Computed values

Calculations on N substituting for O (next to 1 V) in CaV2O5 (space group Pmmn) (1 in 20) with vdW-DF-cx (remark: not the ground state; doubtful: it includes the strain energy of another functional's geometry) yield a ΔE_sub of 2.8 eV.
Calculations on As_S (site 5 of 5) in Mg2Cd2ZnS5 (space group Imm2) (1 in 15) with r²SCAN yield a ΔE_sub of 3.1 eV.
Calculations on Cd substituting for Ag in AgAs2 (space group P21/c) (1 in 8) with r2SCAN-L (remark: doubtful: it includes the strain energy of another functional's geometry) yield a ΔE_sub of 0.1 eV.
With PBEsol, we obtain for Lu substituting for Bi (site 2 of 2) in BiTaO4 (space group P-1) (1 in 4) a ΔE_sub of -5.7 eV.
With PBEsol, we obtain for O_P in La8As3P3N (space group R-3m) (1 in 6) a ΔE_sub of -1.9 eV.
Calculations on Au_Al in Al (aluminum) (space group I4/mmm) (1 in 36) with PBEsol yield a ΔE_sub of -0.6 eV.
With MACE-MPA-0 (machine-learned potential), we obtain for Pb_Al in LiZn2AlO4 (space group I-42m) (1 in 5) a ΔE_sub of 6.3 eV.
With HSE06, we obtain for Al_In in MgCu4In (space group F-43m) (1 in 4) a ΔE_sub of 0.1 eV.
With BEEF-vdW, we obtain for Cu substituting for Ru in RuZnSn4 (space group I4/mcm) (1 in 4) (remark: doubtful: it includes the strain energy of another functional's geometry) a ΔE_sub of 1.7 eV.
Calculations on Pt_Ru in filled skutterudite LaRu4As12 (space group Im-3) (1 in 8) with rev-vdW-DF2 (remark: doubtful: it includes the strain energy of another functional's geometry) yield a ΔE_sub of -0.9 eV.
With PBEsol, we obtain for S_P (site 3 of 3) in Ga7AlP3As5 (space group Cm) (1 in 6) (remark: doubtful) a ΔE_sub of 0.3 eV.
Calculations on Cu_Ag in LaY4Ag (space group P4/mmm) (1 in 4) with r²SCAN yield a ΔE_sub of 0.3 eV.
Calculations on N_C in HfTa2AlC2 (space group P6_3/mmc) (1 in 16) with HSE06 yield a ΔE_sub of -1.1 eV.
With r²SCAN, we obtain for Si_Ge in Ca2PtGe3 (space group P6/mmm) (1 in 12) a ΔE_sub of -0.1 eV.
Calculations on Se_S in MgZn3STe3 (space group Amm2) (1 in 4) with r2SCAN+D3(BJ) yield a ΔE_sub of 0.0 eV.
With MACE-MPA-0 (machine-learned potential), we obtain for Lu substituting for Y (site 2 of 2) in YInO3 (space group P63cm) (1 in 6) a ΔE_sub of -0.2 eV.
With PET-OMat-S (machine-learned potential), we obtain for Mn_V in V2W (space group Fd-3m) (1 in 16) a ΔE_sub of -0.2 eV.
Calculations on Re_Mo in MoCoNi2Si5 (space group I-4m2) (1 in 5) with rev-vdW-DF2 (remark: doubtful: it includes the strain energy of another functional's geometry) yield a ΔE_sub of 0.7 eV.
Calculations on W_Ti in TiMn3Ir2Al2 (space group P-4m2) (1 in 4) with r²SCAN (remark: doubtful: it includes the strain energy of another functional's geometry) yield a ΔE_sub of 2.2 eV.
With r²SCAN, we obtain for Ni_Mg in MgCN2 (magnesium cyanamide) (space group R-3m) (1 in 16) a ΔE_sub of 3.3 eV.
Calculations on K_Ba in Ba2Au4Sn3Sb (space group C222) (1 in 6) with SG4 (remark: doubtful: it includes the strain energy of another functional's geometry) yield a ΔE_sub of 1.8 eV.
Calculations on S_Te in NaCl-type tin telluride (1 in 16) with r²SCAN (remark: doubtful: the cells may differ in a second way, such as a distortion that only some of them made, so their differences needn't come from the stated change) yield a ΔE_sub of -0.2 eV.
With SevenNet-l3i5 (machine-learned potential), we obtain for Co_Ru in LaYRuPd (space group F-43m) (1 in 8) a ΔE_sub of 0.4 eV.
Calculations on Ga_Cu in anti-ReO3 copper nitride (1 in 24) with r²SCAN yield a ΔE_sub of 0.5 eV.
With rVV10, we obtain for Al_Ge (next to 6 Se) in Sn2Ge2SSe7 (space group P1) (1 in 4) (remark: doubtful: it relaxed to a cell whose proportions differ from the given one's by over 8%) a ΔE_sub of -1.4 eV.
With PET-MAD-S 1.6 (machine-learned potential), we obtain for a vanadium-for-zirconium substitution in Zr2Si (dizirconium silicide) (space group I4/mcm) (1 in 16) a ΔE_sub of 1.2 eV.
With PBEsol, we obtain for P_O (3-fold site) in Mg3V2O8 (magnesium orthovanadate) (space group R-3m) (1 in 32) a ΔE_sub of 6.3 eV.
With PBEsol, we obtain for Cu_Mn in Zr2VMnGe2 (space group P-4m2) (1 in 4) (remark: doubtful) a ΔE_sub of 0.4 eV.
With r2SCAN+SOC, we obtain for Al_Si (next to 1 Ir, 4 Ni and 4 Pd) in IrPdNi2Si2 (space group P4mm) (1 in 8) (remark: doubtful: it includes the strain energy of another functional's geometry) a ΔE_sub of 0.4 eV.
With SevenNet-0 (machine-learned potential), we obtain for Pd_In in rock-salt indium arsenide (1 in 16) a ΔE_sub of -0.2 eV.
With MACE-MPA-0 (machine-learned potential), we obtain for Li_Al in chalcopyrite silver aluminum telluride (1 in 8) a ΔE_sub of 0.0 eV.
Calculations on Au substituting for Cr in rock-salt CrN (space group Fm-3m) (1 in 16) with r²SCAN (remark: not the ground state) yield a ΔE_sub of 6.1 eV.